## hydroxylated α-cristobalite SiO<sub>2</sub>(101) (4.9 OH/nm², single silanols), etch step (*NH)Si(CH3)3 + HF(g) + H2O(g) → *NH2 + H2O(g) + SiF(CH3)3(g) (HF breaking the last Si-N back bond, with H2O as the proton's relay), cell area 1.63 nm²
HSE06-D3(BJ)//r²SCAN+rVV10 with a ωB97M-V cluster correction results
remark: not checked against measurements; a proton is already shared or passed in the adsorbed state
co-adsorption energy of both molecules before reaction (negative if bound): -1.44 eV

## Si<sub>3</sub>N<sub>4</sub>(10-10) (β phase) covered by NH<sub>2</sub> at 4.5 per nm² and NH at 4.5 per nm², etch step (*N)2SiF2 + HF(g) + NH3(g) → (*N)SiF3 + *NH + NH3(g) (HF breaking the Si-N back bond, with NH3 as the proton's relay; once the site has reacted with 1 HF), 1.32 nm² supercell
RPBE//r²SCAN+rVV10 results
remark: not checked against measurements; a proton is already shared or passed in the adsorbed state
co-adsorption energy of both molecules before reaction (negative if bound): -0.68 eV